| Crystal | Symmetry | Case | Functional | Remark | Result |
|---|---|---|---|---|---|
| MgCu2ZnO4 | Pmmm | - | PBEsol | doubtful: it includes the strain energy of another functional's geometry | formation energy from the elements -1.24 eV atom⁻¹ |
| BiSbTe₂ | P3m1 | (0001) in-plane biaxial strain of +1.2% | PBE+D3(BJ) | - | ε_zz (z normal to the (0001) plane) -1.317 % |
| stannite Cu₂ZnGeTe₄ | - | - | PBEsol | - | cell volume per atom 26.6 Å³ per atom |
| AlB₂N₂P | Imm2 | - | PBEsol | - | cell volume per atom 13.1 Å³ per atom |